In2Au (C2/c); OFR2; calculated band gap 0.00 eV [expt.: In2Au (Fm-3m): band gap 0 eV (a metal, no gap)]